Calculated properties

We ran rSCAN on Ba3AsPS8 (P3m1) (remark: doubtful: it includes the strain energy of another functional's geometry) and found that its energy of mixing from Ba3P2S8 and Ba3As2S8 in the P-3m1 structure is 2.041 meV/atom.